First-principles data

Within HSE, Ir$_{2}$FeNb [P4/mmm, No. 123] (remark: doubtful) is found to have a formation energy per atom of -0.6 eV/atom.
Within r²SCAN, Cu$_{2}$BeF$_{4}$ [I-42m, No. 121] is found to have a formation energy per atom of -2.0 eV/atom.
Within r²SCAN, ZnSnPb$_{3}$Te$_{5}$ [R3m, No. 160] (remark: doubtful: it includes the strain energy of another functional's geometry) is found to have a formation energy per atom of -0.4 eV/atom.
Within SG4, Ga$_{4}$Al$_{2}$As$_{3}$Bi$_{3}$ [P3m1, No. 156] is found to have a formation energy per atom of 0.0 eV/atom.
Zn$_{2}$Pd$_{8}$P [C2/m, No. 12] was studied in PET-OMat-S (machine-learned potential), where its formation energy per atom equals -0.4 eV/atom.
ScTiRu6B [P4/nmm] was studied in GGA-PBEsol, where its formation energy per atom equals -0.3 eV/atom.
Experimentally, Na2O (α, cubic) has a formation enthalpy of -418 kJ/mol (298 K). Na2O [P63/mmc] was studied in GGA-PBEsol, where its formation energy per atom equals -1.1 eV/atom.
Hg$_{7}$Se$_{6}$Te [R3m, No. 160] was studied in LDA (remark: doubtful: it includes the strain energy of another functional's geometry), where its formation energy per atom equals -0.2 eV/atom.
C₄Cr₄U [#87] was studied in GGA-PBEsol, where its formation energy per atom equals -0.2 eV/atom.
Within HSE, RuScSr$_{2}$O$_{6}$ [C2/m, No. 12] is found to have a formation energy per atom of -2.6 eV/atom.
NbPb$_{2}$O$_{4}$ [I4/mmm, No. 139] was studied in BEEF-vdW, where its formation energy per atom equals -1.8 eV/atom.
TaScN$_{2}$O [P4mm, No. 99] was studied in r²SCAN, where its formation energy per atom equals -2.0 eV/atom.
Al$_{3}$In$_{2}$P$_{3}$S$_{3}$ [Pmm2, No. 25] was studied in AM05 (remark: doubtful: it includes the strain energy of another functional's geometry), where its formation energy per atom equals -0.6 eV/atom.
Bi$_{2}$CoSr$_{3}$O$_{9}$ [P-3m1, No. 164] was studied in r²SCAN, where its formation energy per atom equals -1.9 eV/atom.
W$_{5}$Ti$_{2}$ [Fmmm, No. 69] was studied in PET-OMat-S (machine-learned potential), where its formation energy per atom equals 0.0 eV/atom.
Within r²SCAN, GaHf$_{4}$GeC$_{2}$ [P-6m2, No. 187] is found to have a formation energy per atom of -0.9 eV/atom.